Computed values

Crystal, Space group, Case, Functional, Remark, Result
InBP2, P-4m2, -, DFT (LDA), -, elastic constant C44 72.79 GPa; Poisson's ratio (Hill average) 0.266; Vickers hardness (empirical estimate) 8.840 GPa; longitudinal speed of sound in a polycrystal 6.397 km/s; transverse speed of sound in a polycrystal 3.613 km/s; elastic Debye temperature 462.0 K
Ga2PSb, P-4m2, on the lattice of In2PSb, DFT-PBEsol, doubtful, elastic constant C44 29.20 GPa; Poisson's ratio (Hill average) -0.048; longitudinal speed of sound in a polycrystal 3.503 km/s; transverse speed of sound in a polycrystal 2.533 km/s; elastic Debye temperature 263.1 K
AsSbSTe2, R3m, -, SevenNet-0+D3(BJ) (machine-learned potential), -, elastic constant C44 5.93 GPa; Poisson's ratio (Hill average) 0.424; longitudinal speed of sound in a polycrystal 2.813 km/s; transverse speed of sound in a polycrystal 1.020 km/s; elastic Debye temperature 115.2 K
Lu2CuGa8, P4/mmm, -, PET-OMat-S (machine-learned potential), -, elastic constant C44 35.12 GPa; Poisson's ratio (Hill average) 0.300; longitudinal speed of sound in a polycrystal 3.796 km/s; transverse speed of sound in a polycrystal 2.030 km/s; elastic Debye temperature 256.0 K
TaWB2, R-3m, -, PET-OMAD-S (machine-learned potential), -, elastic constant C44 184.6 GPa; Poisson's ratio (Hill average) 0.266; longitudinal speed of sound in a polycrystal 5.671 km/s; transverse speed of sound in a polycrystal 3.202 km/s; elastic Debye temperature 471.5 K
TiTaCo3Al3, P-4m2, -, EAM (force field), -, elastic constant C44 74.47 GPa; Poisson's ratio (Hill average) 0.379; longitudinal speed of sound in a polycrystal 5.307 km/s; transverse speed of sound in a polycrystal 2.344 km/s; elastic Debye temperature 322.5 K
In2GaAs3, P3m1, -, DFT (r2SCAN), -, elastic constant C44 28.54 GPa; Poisson's ratio (Hill average) 0.274; Vickers hardness (empirical estimate) 4.875 GPa; longitudinal speed of sound in a polycrystal 4.357 km/s; transverse speed of sound in a polycrystal 2.432 km/s; elastic Debye temperature 270.1 K
KSn2PCl6, P4/mmm, -, PET-OMAD-S (machine-learned potential), -, elastic constant C44 2.19 GPa